Calculated properties

Within DFT-HSE06, a 2Ga+1Al-backed N dangling-bond trap near Si3N4 on polar-face Al0.25Ga0.75N (0.9 Å into the Al0.25Ga0.75N from interface 2, the N face, (000-1), of Al0.25Ga0.75N against Si3N4, total charge 0, reaction: N• + H2 → N-H + H) (remark: one path at one site in one model; the released atom ends up bonded, not free; an end point may not be fully relaxed; the path dips below its end; not checked against measurements) is found to have an EFS − EIS of -0.67 eV. Within r²SCAN+rVV10, a Si dangling bond (backed by three Si) near the interface of HfO2 on Si(001) (0.6 Å into the Si from interface 1, the upper (001) face of Si against HfO2, total charge 0, reaction: among the atoms of Si• + HF, a step that breaks Si-Si, Hf-F and O-H and forms Si-F, Si-H and O-Hf) (remark: one path at one site in one model; an end point may not be fully relaxed; the path dips below its end; not checked against measurements) is found to have an EFS − EIS of -0.10 eV. a Si dangling bond back-bonded to three O atoms near the Si(001)/SiO2 interface, model 2 (2.6 Å into the amorphous SiO2 from interface 1, total charge 0, reaction: among the atoms of Si• + HCl, a step that breaks H-Cl and Si-H and forms Si-H and Si-Cl) was studied in LC-ωPBE (remark: one path at one site in one model; the dangling bond's spin starts on another atom; not checked against measurements), where its EFS − EIS equals 0.15 eV. Within DFT-HSE06, V_N defect in the interface region of Si2N2O on Si(001) (4.3 Å into the amorphous Si2N2O from interface 1, total charge +1, reaction: among the atoms of the N vacancy + H2, a step that breaks Si-Si and H-H and forms N-Si, Si-H, Si-H and Si-H) (remark: one path at one site in one model; the H2 is bound to the site; not checked against measurements) is found to have an EFS − EIS of -0.98 eV. Within LC-ωPBE, a Si DB with three Si nearest neighbours near the interface of Si(001)/SiO2/HfO2 (0.6 Å into the Si from interface 4, the lower (001) face of Si against SiO2, total charge 0, reaction: Si• + H2 → Si-H + H) (remark: one path at one site in one model; the released atom ends up bonded, not free; an end point may not be fully relaxed; the path dips below its end; the same calculation in HSE06 missed its lab check) is found to have an EFS − EIS of 0.43 eV. intact Zn–O bond near the amorphous HfO2/amorphous InGaZnO4 interface (0.4 Å into the amorphous HfO2 from interface 1, total charge 0, reaction: Zn-O + H2 → Zn-H + H-O) was studied in HISS (remark: one path at one site in one model; the reactants have a lower arrangement; the products have a lower arrangement; not checked against measurements), where its EFS − EIS equals 0.42 eV. a regular Si-N bond near the interface of nitrided SiO2 on the polar faces of 4H-SiC (0.3 Å into the amorphous SiO2 from interface 1, the Si face, (0001), of 4H-SiC against nitrided SiO2, total charge 0, reaction: Si-N + H2 → Si-H + H-N) was studied in RPBE (remark: one path at one site in one model; not checked against measurements), where its EFS − EIS equals 0.76 eV. a Ge dangling bond with three Ge back-bonds in the near-interface region of Ge(001) covered by GeO2 (1.5 Å into the Ge from interface 2, total charge +1, reaction: Ge-H → bare Ge + H in a nearby bond) was studied in DFT-HSE06 (remark: one path at one site in one model; the products have a lower arrangement; a carrier stays in the bands, so the reacting atoms have another charge; not checked against measurements), where its EFS − EIS equals 1.28 eV. A Si dangling bond (backed by three Si, a model of the Pb1 centre) near the interface of Si4O5N2 on Si(001) (1.0 Å into the Si from interface 2, total charge 0, reaction: among the atoms of Si-F + H2O, a step that breaks Si-F and Si-O and forms Si-O and Si-F) was studied in r²SCAN+rVV10 (remark: one path at one site in one model; not checked against measurements), where its EFS − EIS equals 0.80 eV. a Si dangling bond with three Si back-bonds in the near-interface region of Si(001) covered by Al2O3 (0.9 Å into the Si from interface 1, the upper (001) face of Si against Al2O3, total charge +1, reaction: Si-H + H in a bond of the channel → bare Si + H2) was studied in HISS (remark: one path at one site in one model; an end point may not be fully relaxed; the path dips below its start; the path dips below its end; the same calculation in HSE06 missed its lab check), where its EFS − EIS equals 0.46 eV. Within RPBE, an O dangling bond (backed by one Hf) near the interface of amorphous HfO2 on monolayer WS2 (1.4 Å into the amorphous HfO2 from interface 1, total charge 0, reaction: O-H + H′2 → O-H′ + HH′) (remark: one path at one site in one model; not checked against measurements) is found to have an EFS − EIS of 0.08 eV. a threefold-coordinated Si atom with one dangling bond and three C neighbours, near the interface between Al2O3 and 4H-SiC(0001) (0.9 Å into the 4H-SiC from interface 1, the Si face, (0001), of 4H-SiC against Al2O3, total charge +1, reaction: Si-H + H on an anion → bare Si + H2) was studied in HISS (remark: one path at one site in one model; the end was held apart, and is no minimum; the H2 is bound to the site; the same calculation in HSE06 missed its lab check), where its EFS − EIS equals 1.30 eV. an As dangling bond (backed by one As, one Ga and one In) near the interface of Al2O3 on As-terminated In0.5Ga0.5As(001) (1.3 Å into the In0.5Ga0.5As from interface 1, the upper As-terminated (001) face of In0.5Ga0.5As against Al2O3, total charge 0, reaction: As-H → bare As + H in a nearby bond) was studied in RPBE (remark: one path at one site in one model; the bonds that change differ from those named; not checked against measurements), where its EFS − EIS equals 0.34 eV. Within DFT-HSE06, a Si dangling bond (backed by two Si and one Ge, a model of the Pb1 centre) near the interface of SiO2 on Si0.75Ge0.25(001) strained to Si (1.0 Å into the Si0.75Ge0.25 from interface 1, total charge 0, reaction: Si-H + HF → Si-F + H2) (remark: one path at one site in one model; the reactants have a lower arrangement; the products have a lower arrangement; not checked against measurements) is found to have an EFS − EIS of 0.11 eV. a threefold-coordinated Si atom bonded to two Ge and one O close to the interface between a HfO2/SiO2 bilayer and Si0.75Ge0.25(001) epitaxially strained to Si (0.4 Å into the Si0.75Ge0.25 from interface 4, the lower (001) face of Si0.75Ge0.25 against SiO2, total charge 0, reaction: among the atoms of Si• + H2S, a step that breaks Hf-S and forms Si-S and Hf-H) was studied in HISS (remark: one path at one site in one model; not checked against measurements), where its EFS − EIS equals 0.55 eV. a regular Si-O bond near the interface of orthorhombic Hf0.5Zr0.5O2(100) on amorphous SiO2 (0.6 Å into the amorphous SiO2 from interface 1, total charge 0, reaction: among the atoms of Si-O + HF, a step that breaks Hf-O, Hf-O, Si-O, Si-F and O-H and forms Hf-O, Hf-O, Si-F, Si-O and O-H) was studied in RPBE (remark: one path at one site in one model; may include a change elsewhere in the stack; not checked against measurements), where its EFS − EIS equals 1.69 eV.